DFT results

* Ga4Al3As7 (Cm), neutral Al-site vacancy (V_Al) (site 1 of 3), relative to the pure elements, supercell of 42 atoms: DFT (PBEsol) formation energy E_f 3.75 eV
* Ge2SnN4 (P21/m): DFT (PBEsol) cell volume per atom 14.0 Å3/atom
* ZrTa5C6 (P-3m1), substitutional N impurity at the C site (N_C) (site 1 of 3), 1 in every 24 substituted: DFT (PBEsol) energy of substitution -0.95 eV
* (010)-oriented BeZn2S2Se surface (Imm2), t_film = 16.7 Å: MACE-MPA-0 (machine-learned potential) surface energy per unit area 0.45 J/m2